Calculated properties

Crystal  Space group  Case  Method  Remark  Result
Al5Rh3Cu2  P4/mmm, #123  -  GGA-PBEsol  -  atomic volume 13 A^3/atom
RbSrAs  P4/nmm  -  PET-OMat-S (machine-learned potential)  -  C44 3.49 GPa; isotropic Poisson ratio (VRH) 0.309; longitudinal sound speed in the polycrystalline material 2.820 km/s; polycrystalline transverse sound velocity 1.482 km/s; Debye temperature from elastic constants 143.6 K
Zn4HgTe5  I-4m2, #119  external pressure of 6 GPa  SevenNet-0 (machine-learned potential)  -  lowest zone-centre optic mode frequency (negative when imaginary) 18.06 cm⁻¹
K2ZnMgF6  Fm-3m, #225  -  vdW-DF3-opt1  without LO-TO splitting  highest-frequency Γ mode without LO–TO splitting 526 cm⁻¹